Simulation summary

LiC6 [P6/mmm] / DFT (r2SCAN) / average volume of lithium atoms by Bader partitioning: 3.2 Å3 / average volume of carbon atoms by Bader partitioning: 9.3 Å3
CaBi₂SnO₈ [Cmmm] / DFT (r2SCAN) / average volume of calcium atoms by Bader partitioning: 11.1 Å3 / average volume of bismuth atoms by Bader partitioning: 13.1 Å3 / average volume of tin atoms by Bader partitioning: 10.1 Å3 / average volume of oxygen atoms by Bader partitioning: 14.4 Å3
LaZnIn3 [I4mm] / DFT (r2SCAN) / average volume of lanthanum atoms by Bader partitioning: 26.1 Å3 / average volume of zinc atoms by Bader partitioning: 19.4 Å3 / average volume of indium atoms by Bader partitioning: 26.4 Å3
Pt₃In₅Sn [C2/c] / DFT (r2SCAN) / average volume of platinum atoms by Bader partitioning: 25.6 Å3 / average volume of indium atoms by Bader partitioning: 19.8 Å3 / average volume of tin atoms by Bader partitioning: 21.4 Å3
MgZr₂Ta [Pmmm] / DFT (r2SCAN) / average volume of magnesium atoms by Bader partitioning: 11.2 Å3 / average volume of zirconium atoms by Bader partitioning: 22.5 Å3 / average volume of tantalum atoms by Bader partitioning: 28.1 Å3
MgMnSe₂ [Pna2₁] / r2SCAN+rVV10 / average volume of magnesium atoms by Bader partitioning: 6.8 Å3 / average volume of manganese atoms by Bader partitioning: 15.2 Å3 / average volume of selenium atoms by Bader partitioning: 39.8 Å3
Sc₄Pt₂Cu [R3̄m] / DFT (r2SCAN) / average volume of scandium atoms by Bader partitioning: 11.7 Å3 / average volume of platinum atoms by Bader partitioning: 34.9 Å3 / average volume of copper atoms by Bader partitioning: 18.6 Å3
Ag₂In₈Ga [C2/m] / DFT (r2SCAN) / average volume of silver atoms by Bader partitioning: 21.2 Å3 / average volume of indium atoms by Bader partitioning: 25.7 Å3 / average volume of gallium atoms by Bader partitioning: 21.2 Å3
AgGa₄Al₅ [C2/m] / DFT (r2SCAN) / average volume of silver atoms by Bader partitioning: 19.7 Å3 / average volume of gallium atoms by Bader partitioning: 19.1 Å3 / average volume of aluminum atoms by Bader partitioning: 13.8 Å3
La₂Rh₃CuSn₄ [P4̄m2] / DFT (r2SCAN) / average volume of lanthanum atoms by Bader partitioning: 22.9 Å3 / average volume of rhodium atoms by Bader partitioning: 22.9 Å3 / average volume of copper atoms by Bader partitioning: 16.7 Å3 / average volume of tin atoms by Bader partitioning: 21.9 Å3
FeHf(SO4)3 [Cc] / r2SCAN+U / average volume of iron atoms by Bader partitioning: 9.4 Å3 / average volume of hafnium atoms by Bader partitioning: 10.0 Å3 / average volume of sulfur atoms by Bader partitioning: 3.5 Å3 / average volume of oxygen atoms by Bader partitioning: 16.3 Å3
MnPt₂Cu [I4/mmm] / DFT (r2SCAN) / average volume of manganese atoms by Bader partitioning: 9.7 Å3 / average volume of platinum atoms by Bader partitioning: 18.0 Å3 / average volume of copper atoms by Bader partitioning: 10.6 Å3